{"compound": "gaseous Ni(NMe2)2", "system": "name: bis(dimethylamido)nickel", "method": "ωB97M-V//ωB97X-D3(BJ)", "remark": "a ground state's spin is unsure", "change in anion energy upon geometry optimization from the neutral structure [eV]": -0.05}
{"compound": "gaseous TaCl4", "system": "name: tantalum tetrachloride", "method": "ωB97M-V//ωB97X-D3(BJ)", "remark": "a ground state's spin is unsure", "change in anion energy upon geometry optimization from the neutral structure [eV]": -0.29}
{"compound": "gaseous SOBr", "system": "name: bromooxosulfur", "method": "ωB97M-V//ωB97X-D3(BJ)", "remark": "a ground state's spin is unsure", "change in anion energy upon geometry optimization from the neutral structure [eV]": -0.36}
{"compound": "gaseous RhOI2", "system": "name: diiodooxorhodium", "method": "ωB97M-V//ωB97X-D3(BJ)", "remark": "spin-contaminated", "change in anion energy upon geometry optimization from the neutral structure [eV]": -0.57}
{"compound": "gaseous HfCp", "system": "name: (cyclopentadienyl)hafnium", "method": "ωB97M-V//ωB97X-D3(BJ)", "remark": "more diffuse functions might bind the anion more", "change in anion energy upon geometry optimization from the neutral structure [eV]": -0.04}
{"compound": "gaseous NbCl", "system": "name: niobium monochloride", "method": "ωB97M-V//ωB97X-D3(BJ)", "remark": "a ground state's spin is unsure", "change in anion energy upon geometry optimization from the neutral structure [eV]": -0.05}
{"compound": "gaseous Mo(PF3)", "system": "name: (trifluorophosphine)molybdenum", "method": "ωB97M-V//ωB97X-D3(BJ)", "remark": "a ground state's spin is unsure; spin-contaminated", "change in anion energy upon geometry optimization from the neutral structure [eV]": -0.08}
{"compound": "gaseous TaF4(NHtBu)", "system": "name: (tert-butylamido)tetrafluorotantalum", "method": "ωB97M-V//ωB97X-D3(BJ)", "change in anion energy upon geometry optimization from the neutral structure [eV]": -0.47}
{"compound": "gaseous GaBr3(C2H4)", "system": "name: tribromo(ethylene)gallium", "method": "ωB97M-V//ωB97X-D3(BJ)", "remark": "an electronic state is unsure", "change in anion energy upon geometry optimization from the neutral structure [eV]": -1.76}
{"compound": "gaseous Co(CO)4", "system": "name: tetracarbonylcobalt", "method": "ωB97M-V//ωB97X-D3(BJ)", "change in anion energy upon geometry optimization from the neutral structure [eV]": -0.64}
{"compound": "gaseous CoF(CO)3", "system": "name: tricarbonylfluorocobalt", "method": "ωB97M-V//ωB97X-D3(BJ)", "remark": "a ground state's spin is unsure; spin-contaminated", "change in anion energy upon geometry optimization from the neutral structure [eV]": -0.56}
{"compound": "gaseous PbOF", "system": "name: fluorooxolead", "method": "ωB97M-V//ωB97X-D3(BJ)", "change in anion energy upon geometry optimization from the neutral structure [eV]": -0.41}